| crystal | system | method | ΔE vs. the undeformed cell [meV atom⁻¹] | tangential stress [GPa] |
|---|---|---|---|---|
| A15 trichromium silicide | [110], [001] shear strain component = +4.5% | PET-OMat-S (machine-learned potential) | 10.52 | 6.510 |